DFT results

## CsCl-type CsAu, (110) surface, 6.2 Å film
GGA-PBEsol results
ionization energy: 3.9 eV
measured: CsAu (Pm-3m): ionisation energy = 4 eV (photoemission threshold)

## TiNiSi2 (Pmn21), (100) surface, 7.6 Å film
vdW-DF-cx results
remark: doubtful: it includes the strain energy of another functional's geometry
surface energy σ: 1.8 J/m²

## ordered In0.5Ga0.5Sb (P3m1, trigonal), (11-20) surface, 8.9 Å film
GGA-PBE results
remark: doubtful: it includes the strain energy of another functional's geometry
surface energy σ: 0.3 J/m²

## Ge2Sc2SeTe4 (Cm, monoclinic), (010) surface, 11.5 Å film
HSE results
computed smallest valence-to-conduction band gap at the same k-point: 1.887 eV

## GaP (R-3m, rhombohedral), (0001) surface, 19.3 Å film
DFT-LDA results
remark: doubtful: it includes the strain energy of another functional's geometry
surface energy σ: 1.7 J/m²
measured: GaP (zinc-blende, F-43m): surface energy = 1.9 J/m² ((110) face)

## InGaAlAs3 (Pmm2, orthorhombic), neutral Ga antisite on the In site (GaIn) (site 2 of 2), 24-atom cell, from the pure elements
GGA-PBEsol results
remark: doubtful: it includes the strain energy of another functional's geometry
defect formation enthalpy ΔHf: -0.3 eV

## wurtzite MgTe (P6_3mc, hexagonal), neutral vacancy on the Te sublattice (VTe), 36-atom cell, Te-rich
GGA-PBE results
defect formation enthalpy ΔHf: 3.6 eV

## MgCaZnO3 (P3m1, trigonal), neutral vacancy on the O sublattice (VO) (next to 3 Mg and 1 Zn), 24-atom cell, from the pure elements
GGA-PBE results
remark: doubtful: it includes the strain energy of another functional's geometry
defect formation enthalpy ΔHf: 5.1 eV

## SiP, 2D sheet
r²SCAN+D3(BJ) results
ionization energy: 6.0 eV

## GeSiCSn (R3m), (11-20) surface, 7.5 Å film
BLYP results
remark: doubtful: it includes the strain energy of another functional's geometry
surface energy σ: 0.9 J/m²

## Na2ReBr6, sheet
HSE results
EA: 4.6 eV

## polar orthorhombic ZrO2
GGA-PBEsol results
formation energy from the elements: -3.5 eV/atom
measured: ZrO2 (monoclinic, P21/c): formation enthalpy = -261.5 kcal/mol (298 K)

## KCuNb2O6 (R32)
r²SCAN results
computed energy band gap: 0.4 eV

## BiSb (R3m, rhombohedral), (11-20) surface, 8.9 Å film
GGA-PBE results
ionization energy: 4.3 eV

## TlBiS2 (R-3m, rhombohedral), (11-20) surface, 8.2 Å film
GGA-PBEsol results
surface energy σ: 0.3 J/m²

## ordered Hf0.5Ti0.5O2 (C2/m, monoclinic), (100) surface, 10.0 Å film
rev-vdW-DF2 results
EA: 4.2 eV